{"compound": "Na2Si2O5 (amorphous)", "system": "reaction Na-O + H2O → Na-OH + H-O of one molecule with one Na-O bond, at one 2.2 Å bond picked for a low transition state and for a low product, with the attacked Na bonded to 3 O, and the leaving O to 1 Si and 2 Na at angles of 87° and 145° to the bond, with the molecule beside it, before it reacts", "method": "r2SCAN+rVV10", "remark": "a learned potential made the glass; other bonds change too", "Bader charge of the attacked Na [e]": 0.89, "Bader charge of the leaving O [e]": -1.58, "Bader charge of the molecule's O [e]": -1.35, "Bader charge of the transferred H [e]": 0.66}